Simulation summary

compound & space group & system & method & remark & result \\
\hline
GeSb2Se2Te2 & R-3m & (10-11) surface, 3.5 Å film & PBEsol & - & mean density of states in a window of roughly ±0.2 eV centred on E$_F$ 0.450 states/eV per atom \\
CaF2-type CoSi$_2$ & - & - & r²SCAN+rVV10 & - & mean density of states in a window of roughly ±0.2 eV centred on E$_F$ 0.324 states/eV per atom; average electron speed at the Fermi level 7.867 10⁵ m/s \\
bcc Mo (110) surface & - & 6.6 Å thin film & r²SCAN+D3(BJ)-ATM & - & mean density of states in a window of roughly ±0.2 eV centred on E$_F$ 0.919 states/eV per atom \\
NaCl-type LuS & - & - & PBE+D3(BJ) & - & mean density of states in a window of roughly ±0.2 eV centred on E$_F$ 0.402 states/eV per atom; average electron speed at the Fermi level 9.561 10⁵ m/s \\
InPN2 & P3m1 & sheet, 3 layers & PBE+D3(BJ) & - & mean density of states in a window of roughly ±0.2 eV centred on E$_F$ 0.214 states/eV per atom \\
hcp Au (0001) surface & #194 & 7.3 Å thin film & revPBE+D3(BJ) & doubtful & mean density of states in a window of roughly ±0.2 eV centred on E$_F$ 0.315 states/eV per atom \\
monoclinic ordered NiGe$_{0.5}$Si$_{0.5}$ & #4 & - & revPBE & - & mean density of states in a window of roughly ±0.2 eV centred on E$_F$ 0.391 states/eV per atom \\
orthorhombic HfTaSi (010) surface & #46 & 6.3 Å thin film & PBE & - & mean density of states in a window of roughly ±0.2 eV centred on E$_F$ 0.973 states/eV per atom \\